First-principles data

Q: What does r2SCAN+rVV10 give for rock-salt NdSb?
A: The absorption of a small sphere in water (400 to 700 nm) is 13 μm²/μm³ and the absorption of a small sphere in water (700 to 1350 nm) is 5.9 μm²/μm³.

Q: What does r²SCAN give for the Mn-Pd-Zn compound MnPdZn₂ [Fm3̄m, no. 225]?
A: The plasma frequency is 7.12 eV, the rms Fermi velocity is 9.26 ×10⁵ m/s, the resistivity times mean free path is 9.45 ×10⁻¹⁶ Ω m² and the spin polarisation of current is 50 %.

Task: estimate the r²SCAN result for the La-Cu-Au-Ga compound La₂Cu₄AuGa₃ [P4̄m2, no. 115].
Answer: resistivity times mean free path along worst axis 23.4 ×10⁻¹⁶ Ω m²

Q: What does r²SCAN give for the Nb-Ru-Ga compound NbRu₄Ga₃ [Pmmm, no. 47]?
A: The absorption of a small sphere in water (400 to 700 nm) is 8.5 μm²/μm³ and the absorption of a small sphere in water (700 to 1350 nm) is 5.6 μm²/μm³.

Q: What does r2SCAN shifted to the HSE06 gap give for PmGdV2O8 [I-4m2] (remark: 4f levels left out)?
A: The onset of direct absorption at 1 per μm is 4.80 eV, the calculated onset above band gap is 0.31 eV, the onset of direct absorption at 10 per μm is 5.21 eV, the direct absorption at 589 nm is 0.00 per μm and the efficiency of an ideal solar cell 0.5 μm thick by direct absorption is 0.0 %.

Q: What does r²SCAN give for yttrium scandium hafnium arsenide (YSc₂HfAs₄) [P2/m, no. 10]?
A: The electrons per atom (filled shells, Y 4d) is 2.1, the electrons per atom (filled shells, Sc 3d) is 1.8, the band centre from the Fermi level (filled shells, Sc 3d) is -2.98 eV, the electrons per atom (filled shells, Hf 5d) is 2.8, the electrons per atom (filled shells, As 4s) is 1.5 and the band centre from the Fermi level (filled shells, As 4s) is -11.38 eV.

Task: estimate the r²SCAN result for the Sr-Ni-Pd-Al compound Sr₂NiPdAl₄ [Amm2, no. 38].
Answer: absorption of a small sphere in water (400 to 700 nm) 24 μm²/μm³ and absorption of a small sphere in water (700 to 1350 nm) 7.2 μm²/μm³

Task: estimate the r²SCAN result for LaMg2PtSn [I4mm].
Answer: calculated band gap with spin-orbit coupling 0.00 eV

Q: What does r²SCAN give for Ca3Ag4Al7 [C2/m]?
A: The unscreened plasma energy of free electrons is 4.05 eV, the least unscreened plasma energy over polarisations is 3.31 eV, the lowest plasmon is 12.73 eV, the plasmonic quality −ε1/ε2 at 633 nm is 0.48, the sunlight absorbed by an opaque piece is 32 % and the daylight through a 10 nm film is 20 %.

Task: estimate the r²SCAN result for the Ba-Ag-Au compound Ba₆Ag₃Au [P2₁/m, no. 11].
Answer: states at the Fermi level 0.67 per eV per atom

Task: estimate the r2SCAN+rVV10 result for rubidium thallium indium bromide (Rb₂Tl₃InBr₆) [C2/m, no. 12].
Answer: nearest neighbours (In–Br) 3.29 Å, nearest neighbours (Tl–Br) 3.30 Å and nearest neighbours (Rb–Br) 3.36 Å

Q: What does r²SCAN give for the Zr-Mo-Fe compound ZrMo₃Fe₈ [P3m1, no. 156]?
A: The mean Bader basin volume (Zr) is 13.1 Å³, the mean Bader basin volume (Mo) is 16.5 Å³ and the mean Bader basin volume (Fe) is 12.5 Å³.

Q: What does r2SCAN+rVV10 give for BaSb₂P [C2/m, no. 12]?
A: The bulk over shear modulus is 1.86, the longitudinal sound speed is 3.43 km/s, the transverse sound speed is 1.92 km/s, the mean sound speed is 2.14 km/s, the Debye temperature is 201 K and the minimum lattice thermal conductivity is 0.40 W/(m K).

Task: estimate the r²SCAN result for Ca3Au4Zn7 [C2/m].
Answer: states at the Fermi level per eV per atom of its element (Ca 3d) 0.51, states at the Fermi level per eV per atom of its element (Au 5d) 0.054 and states at the Fermi level per eV per atom of its element (Zn 3d) 0.006

Task: estimate the r²SCAN result for the Y-Mg-Pd compound Y₃Mg₉Pd₂ [Immm, no. 71].
Answer: field gradient Vzz (Pd) 6.92 ×10²¹ V/m², field gradient's asymmetry (Pd) 0.83, quadrupole coupling size (Pd) 110 MHz and highest NQR line (Pd) 30.1 MHz

Task: estimate the r²SCAN result for CrVO4-type AlPO₄.
Answer: hole mass (along a) 1.0 m_e, hole mass (along c) 3.2 m_e and hole mass (along b) 6.9 m_e

Q: What does r2SCAN shifted to the HSE06 gap give for Li₄BaB₂N₄ [P1̄, no. 2]?
A: The onset of direct absorption at 1 per μm is 4.74 eV, the calculated onset above band gap is 0.46 eV, the onset of direct absorption at 10 per μm is 5.06 eV, the direct absorption at 589 nm is 0.00 per μm and the efficiency of an ideal solar cell 0.5 μm thick by direct absorption is 0.0 %.

Task: estimate the r²SCAN result for the Y-Mg-Ag compound YMgAg [Pnma, no. 62].
Answer: nearest neighbours (Mg–Ag) 2.79 Å and nearest neighbours (Y–Ag) 2.99 Å

Task: estimate the r2SCAN+U result for Sr3Sn2VO9 [C2/m].
Answer: field gradient Vzz (Sn) 3.42 ×10²¹ V/m², field gradient's asymmetry (Sn) 0.13, field gradient Vzz (V) 3.82 ×10²¹ V/m², field gradient's asymmetry (V) 0.04, quadrupole coupling size (V) 4.80 MHz and highest NQR line (V) 1.03 MHz

Q: What does r²SCAN give for Ba₆PoO₈ [Fm3̄m, no. 225]?
A: The mean Bader charge (Ba) is 1.52 e, the mean Bader charge (Po) is 2.22 e and the mean Bader charge (O) is -1.41 e.

Task: estimate the r²SCAN result for the Hf-Ta-Nb compound HfTa₈Nb₂ [C2/m, no. 12].
Answer: reflectance (450 nm) 43 %, reflectance (550 nm) 39 %, reflectance (633 nm) 58 % and reflectance (650 nm) 63 %

Q: What does r²SCAN give for Lu3C2H [Immm]?
A: The nearest neighbours (Lu–C) is 2.37 Å and the nearest neighbours (Lu–H) is 2.42 Å.

Q: What does r²SCAN give for the Sr-Pd-Ga compound Sr₃Pd₂Ga [Pnma, no. 62]?
A: The plasma frequency is 2.23 eV, the rms Fermi velocity is 2.87 ×10⁵ m/s, the resistivity times mean free path is 32.4 ×10⁻¹⁶ Ω m², the lowest plasma frequency is 1.66 eV, the highest plasma frequency is 3.00 eV and the resistivity times mean free path along best axis is 21.9 ×10⁻¹⁶ Ω m².

Q: What does GW (G0W0@r2SCAN) give for SiSeS [P2₁/c, no. 14]?
A: The calculated band gap is 4.46 eV.

Q: What does r²SCAN give for titanium aluminum antimonide (Ti₂AlSb₃) [P4̄m2, no. 115]?
A: The formation energy is -0.41 eV/atom.

Q: What does r²SCAN give for the Gd-Ni compound Gd₃Ni [Pnma, no. 62]?
A: The mean Bader basin volume (Gd) is 27.1 Å³ and the mean Bader basin volume (Ni) is 27.9 Å³.

Task: estimate the r2SCAN+rVV10 result for Cm2Cu2I [P-6m2].
Answer: electrons per atom (filled shells, Cm 6d) 2.3, band centre from the Fermi level (filled shells, Cm 6d) -2.58 eV, electrons per atom (filled shells, Cm 5f) 7.1, band centre from the Fermi level (filled shells, Cm 5f) -3.94 eV, electrons per atom (filled shells, Cu 3d) 9.6 and band centre from the Fermi level (filled shells, Cu 3d) -3.46 eV

Task: estimate the r2SCAN+U result for spinel MgCo₂O₄.
Answer: bulk modulus 215 GPa

Q: What does r2SCAN+rVV10 give for MoH2Br8 [C2/m]?
A: The energy above hull is 28 meV/atom, the cohesive energy is 2.43 eV/atom and the density is 4.22 g/cm³.

Task: estimate the r2SCAN+rVV10 result for rubidium sodium americium iodide (Rb₂NaAmI₆) [R3̄m, no. 166].
Answer: magnetic moment 0.60 μB/atom

Q: What does r²SCAN give for lanthanum cobalt gold carbide (La₂CoAuC) [P4/mmm, no. 123]?
A: The interband ε2 (3 eV) is 7.3 and the interband ε2 (5 eV) is 6.7.

Q: What does r2SCAN with spin–orbit coupling give for cesium rubidium potassium antimonide (CsRbKSb) [P3̄m1, no. 164]?
A: The valence spin splitting is 0.00 meV, the valence spin splitting coefficient α is 0.00 eV Å, the conduction spin splitting is 0.00 meV and the conduction spin splitting coefficient α is 0.00 eV Å.